Calculated properties

one Cu adatom on Cu(111) with substitutional Pd at x = 0.25 in the first atomic layer / transition-state theory on RPBE with r²SCAN+rVV10's prefactor (remark: not checked against measurements; the added element's arrangement is assumed; only a scale, as the barrier is under 3 kT) / rate per path of hopping in the easiest direction (250 °C): 1.7e+11 s⁻¹ / rate per path of hopping in the easiest direction (400 °C): 2.9e+11 s⁻¹